DFT results

With CHGNet 0.3.0+D3(BJ) (machine-learned potential), we obtain for hexagonal InTe (space group P63/mmc) (+0.8% strain applied along the [11-20] axis) an energy relative to the unstrained cell of 0.005 meV/atom and a uniaxial stress, positive in tension of 0.005 GPa.